Calculated properties

[r²SCAN+rVV10] tetragonal InGaN₂ (indium gallium nitride) [I4̄2d, tetragonal], (1 1 0) face: γ_surf = 1.94 J/m2
[r2SCAN] tetragonal Ag₂CdSiO₄ [I4̄, tetragonal], (1 0 1) face: γ_surf = 0.55 J/m2
[r2SCAN] orthorhombic Ti₃GeN [Cmcm, orthorhombic], (1 3 0) face: γ_surf = 1.71 J/m2
[r²SCAN+rVV10] geikielite (magnesium titanium trioxide) [R3̄, rhombohedral], (101̄4) face: γ_surf = 1.35 J/m2
[r2SCAN] CaAl2Si2-type BaCd₂As₂, (0001) face: γ_surf = 0.52 J/m2
[r2SCAN] orthorhombic SrMnSi₂ (strontium manganese silicide) [Cmcm, orthorhombic], (1 3 0) face: γ_surf = 0.95 J/m2
[r2SCAN] orthorhombic Ni-Pt compound NiPt₅ [Cmmm, orthorhombic], (1 3 1) face: γ_surf = 1.72 J/m2
[r2SCAN] BiCu8Ga7O16 [P1], (001) surface: γ_surf = 0.65 J/m2
[r2SCAN] triclinic PbMg₇Sb₈F₄₀ [P1, triclinic], (1 1̄ 1) face: γ_surf = 0.39 J/m2
[r2SCAN] triclinic Al₁₇O₂₁N₃ [P1, triclinic], (0 1 0) face: γ_surf = 1.70 J/m2
[r²SCAN+rVV10] monoclinic Hg₄SiSe₆ [Cc, monoclinic], (1 0 0) face (remark: perhaps lowered by a distortion): γ_surf = 0.40 J/m2
[r2SCAN] triclinic Ba₈BiRh₇F₄₀ (barium bismuth rhodium fluoride) [P1̄, triclinic], (1 1̄ 0) face: γ_surf = 0.67 J/m2
[r2SCAN] tetragonal Mn-Fe compound MnFe₈ [I4/mmm, tetragonal], (1 0 0) face: γ_surf = 2.27 J/m2
[r2SCAN] orthorhombic NbSi (niobium silicide) [Pnma, orthorhombic], (2 1 0) face: γ_surf = 1.31 J/m2
[r2SCAN] monoclinic ZnBe₂Se₃ (zinc beryllium selenide) [Cc, monoclinic], (3 3 1̄) face: γ_surf = 0.50 J/m2
[r2SCAN] hexagonal Ta₃GeC₂ [P6₃/mmc, hexagonal], (101̄0) face: γ_surf = 1.84 J/m2
[r2SCAN] trigonal lead metaantimonate [P3̄1m, trigonal], (0001) face (remark: may be polar): γ_surf = 1.51 J/m2
[r²SCAN+rVV10] orthorhombic Mg₂CdSe₃ (magnesium cadmium selenide) [Cmc2₁, orthorhombic], (1 1 0) face: γ_surf = 0.53 J/m2
[r2SCAN] orthorhombic BaZrTe₃ (barium zirconium telluride) [Pnma, orthorhombic], (1 0 2) face: γ_surf = 0.34 J/m2
[r2SCAN] monoclinic Fe-Co-Ga compound Fe₈Co₂Ga [C2/m, monoclinic], (6 0 1) face: γ_surf = 2.42 J/m2
[r2SCAN] rhombohedral Fe-Ga-Al compound Fe₃GaAl [R3̄m, rhombohedral], (022̄1) face (remark: perhaps lowered by a distortion): γ_surf = 1.75 J/m2
[r2SCAN] cubic Mn-Co-Al compound Mn₃Co₄Al [Im3̄m, cubic], (3 1 0) face: γ_surf = 2.35 J/m2
[r2SCAN] hexagonal Sr₃Ta₆Si₄O₂₆ [P6̄2m, hexagonal], (101̄0) face: γ_surf = 1.16 J/m2
[r2SCAN] monoclinic Cs₁₂Hg₁₂InSb₁₁Se₃₆ [Cm, monoclinic], (1 1 2̄) face (remark: perhaps lowered by a distortion): γ_surf = 0.20 J/m2
[r2SCAN] hexagonal GaHf₃N₂ (gallium hafnium nitride) [P6₃/mmc, hexagonal], (202̄1) face: γ_surf = 1.85 J/m2
[r2SCAN] orthorhombic Hf₈Sn₇O₂₈(CO₄) [Fmmm, orthorhombic], (0 1 1) face: γ_surf = 0.38 J/m2
[r²SCAN+U+rVV10] tetragonal CrTiNbO₆ (chromium titanium niobium oxide) [P4₂nm, tetragonal], (1 0 0) face: γ_surf = 1.49 J/m2
[r2SCAN] rhombohedral Y-Au-Zn compound Y₂AuZn₁₆ [R3m, rhombohedral], (0001) face: γ_surf = 1.14 J/m2
[r²SCAN+rVV10] cubic Al₄Sb₃As [P4̄3m, cubic], (3 3 1) face (remark: may be polar): γ_surf = 0.96 J/m2
[PBEsol] HfGe [Pnma], (210) surface: γ_surf = 1.33 J/m2
[r2SCAN] tetragonal Y-Pd-Ag compound YPdAg₂ [I4/mmm, tetragonal], (1 1 2) face: γ_surf = 1.14 J/m2
[r²SCAN+U+rVV10] trigonal rubidium iron molybdate [P3̄, trigonal], (0001) face: γ_surf = 0.32 J/m2